Formula & System & Theory & Remark & Result \\
\hline
amorphous In-Ga-Zn oxide (In:Ga:Zn = 2:1:3) & O atom (neighbours Zn at 1.85 Å (which has 3 O), Zn at 1.99 Å (4 O), In at 2.25 Å (6 O); 3.67 Å from the defect) at interstitial H (charge -1; as H on metal; nearest metals In at 1.8 Å, In at 2.5 Å, In at 2.9 Å, In at 3.2 Å and Zn at 3.3 Å) & r²SCAN & such values missed their lab check; a learned potential made the glass; usually not the lowest form at this charge & ¹⁷O quadrupolar coupling constant C_Q 5.33 MHz; asymmetry η_Q of the quadrupole coupling tensor 0.27 \\
In-Ga-Zn oxide (amorphous, 2:1:2 metal atomic ratio) & O atom (bonded to 2 Ga and 1 Zn; 2.86 Å from the defect) at an O vacancy holding one H (charge -1; as H on metal; the missing O was bonded to 1 In, 1 Ga and 2 Zn; nearest metals Ga at 1.5 Å, In at 1.9 Å, Zn at 2.2 Å, In at 3.0 Å and In at 3.6 Å) & r²SCAN & such values missed their lab check; a learned potential made the glass; metals trap two of the electrons, and in HSE06 such forms are almost never as stable as charge +1 & ¹⁷O quadrupolar coupling constant C_Q 5.35 MHz; asymmetry η_Q of the quadrupole coupling tensor 0.36 \\
In-Ga-Zn oxide (amorphous, 2:1:1 metal atomic ratio) & O atom (bonded to 3 In and 1 Zn; 2.79 Å from the defect) at interstitial H (charge -1; as a hydroxyl; nearest metals In at 2.4 Å, In at 2.6 Å, Zn at 2.6 Å, In at 2.6 Å and In at 3.3 Å) & HSE06 on r2SCAN geometries & such values missed their lab check; a learned potential made the glass; it may ionize in a larger cell; metals trap two of the electrons, and in HSE06 such forms are almost never as stable as charge +1 & ¹⁷O quadrupolar coupling constant C_Q 4.17 MHz \\
amorphous InGaZnO4 of low density (4.75 g/cm³) & O atom (bonded to 2 In and 2 Zn; 2.68 Å from the defect) at an O vacancy (charge 0; the missing O was bonded to 3 In and 1 Ga; nearest metals In at 2.0 Å, Ga at 2.0 Å, In at 2.2 Å, In at 2.5 Å and Zn at 3.5 Å) & HSE06 on r2SCAN geometries & such values missed their lab check; a learned potential made the glass & ¹⁷O quadrupolar coupling constant C_Q -3.15 MHz \\
In-Ga-Zn oxide (amorphous, 1:3:6 metal atomic ratio) & O atom (bonded to 3 Zn; 2.94 Å from the defect) at interstitial H (charge -1; as H on metal; nearest metals Zn at 1.6 Å, Ga at 2.4 Å, Zn at 2.8 Å, Zn at 2.9 Å and Zn at 3.0 Å) & HSE06 on r2SCAN geometries & such values missed their lab check; a learned potential made the glass; usually not the lowest form at this charge & ¹⁷O quadrupolar coupling constant C_Q 4.69 MHz \\
amorphous InGaO_x (In/Ga = 1/1) & O atom (bonded to 1 In and 2 Ga at 1.79 to 2.06 Å), defect-free, quenched sample 2 & HSE06 on r2SCAN geometries & such values missed their lab check; a learned potential made the glass & ¹⁷O quadrupolar coupling constant C_Q 5.12 MHz \\
In-Ga-Zn oxide (amorphous, 1:3:2 metal atomic ratio) & O atom (bonded to 1 In, 1 Ga and 1 Zn at 1.83 to 2.20 Å), defect-free, quenched sample 4 & r2SCAN with semicore states & such values missed their lab check; a learned potential made the glass & ¹⁷O quadrupolar coupling constant C_Q 4.10 MHz \\
amorphous In-Ga oxide (In:Ga = 1:5) & O atom (bonded to 3 Ga at 1.84 to 2.03 Å), defect-free, quenched sample 1 & r²SCAN & such values missed their lab check; a learned potential made the glass & ¹⁷O quadrupolar coupling constant C_Q 3.49 MHz; asymmetry η_Q of the quadrupole coupling tensor 0.49 \\